Simulation summary

| Compound | Symmetry | System | Method | Remark | Result |
|---|---|---|---|---|---|
| B-O$_{5}$Ta$_{2}$ | - | interstitial W atom, atoms exchanged with reservoirs of the pure elements | HSE | a lower state may be missing; a hybrid suits this metal reservoir poorly; not checked against measurements | formation energy at the VBM for charge state +5 -13.58 eV; formation energy at the VBM for charge state +4 -10.58 eV; formation energy at the VBM for charge state +2 -4.05 eV; formation energy at the VBM for charge state +1 -0.42 eV; formation energy at the VBM for charge state 0 3.39 eV |
| free pair of neutral barium and rhenium atoms | - | collision: head-on, energy: CM frame, electronic state: lowest found | scalar-relativistic CCSD(T) | not checked against measurements; lacks spin-orbit coupling, which matters here | distance of closest approach at 1 eV 2.119 angstrom; distance of closest approach at 3 eV 1.978 angstrom; distance of closest approach at 10 eV 1.763 angstrom; distance of closest approach at 30 eV 1.538 angstrom; distance of closest approach at 100 eV 1.268 angstrom |
| non-crystalline In–Ga–Zn oxide with [In]:[Ga]:[Zn] = 1:4:1 | - | O atom (bonded to 2 Ga and 1 Zn; 3.61 Å from the defect) at an O vacancy (charge 0; the missing O was bonded to 3 Ga; nearest metals Ga at 1.5 Å, Ga at 1.7 Å, Ga at 2.3 Å, Ga at 3.1 Å and Zn at 3.1 Å) | LAK on r2SCAN geometries | such values missed their lab check; a learned potential made the glass; the sign means little, as η is near 1 | C_Q (e²qQ/h) of ¹⁷O 4.87 MHz |
| hydrogen-passivated Si$_{0.5}$Ge$_{0.5}$(100)-2×1 surface with a single H bonded to every dimer atom | - | etch step F2(g) → F (on a further Si) + F (on the site's own Si), with the surface's Ge-Si (the named bond) parted (the first reaction of F2 near the Si-Ge back bond of (*Ge)2(*GeH)SiH), at a site with one Ge that starts bonded to Si at 2.39, Si at 2.40, Si at 2.44 and Ge at 2.45 Å, 1.22 nm² cell | r2SCAN+rVV10 | one random arrangement of the alloy | ZPE correction to the reaction energy (separated reactants → product) 0.04 eV |
| AlN:Sc (layered hexagonal, planarity enforced, 25% of all cation sites, alternate (0001) planes doped) | - | variable-cell relaxation to zero stress, Al$_{36}$Sc$_{12}$N$_{48}$ supercell | HSE06 on r2SCAN+rVV10 geometries | this method missed its lab check | computed energy band gap (counting any defect levels) 3.54 eV |
| pristine platinum (111) surface | - | one impact of a neutral 6.8 eV Xe atom, incidence angle 30° from the surface normal, impact parameters 1.91 and 0.58 Å to two top-layer Pt atoms, slab at 0 K, depth measured from the topmost host atom, positive inward | r2SCAN molecular dynamics | one trajectory, not a mean | projectile depth d(t = 1.3 fs) -4.36 angstrom; projectile depth d(t = 24 fs) -3.74 angstrom; projectile depth d(t = 44.4 fs) -3.17 angstrom; projectile depth d(t = 64.9 fs) -2.61 angstrom; projectile depth d(t = 86.6 fs) -2.07 angstrom; projectile depth d(t = 119.7 fs) -1.66 angstrom |
| Cu | Fm-3m | N trapped at a vacancy, N next to 5 Cu | r²SCAN | not checked against measurements | interstitial N–vacancy binding energy without zero-point correction (positive = attractive) 0.36 eV; interstitial N–vacancy binding energy including zero-point energy (positive = attractive) 0.37 eV |
| interstitial F in amorphous InGaZnO4 (cooled at 270 K/ps) | - | at a site where it rests at charge -1 as a fluoride ion, with F bonded to Ga at 2.06 Å, In at 2.21 Å, Fermi level at the conduction band minimum, against ½F2 | HISS | a learned potential made the glass; not checked against measurements; one site in one model; includes a lasting rearrangement of the glass | formation energy in charge state -1 -3.39 eV |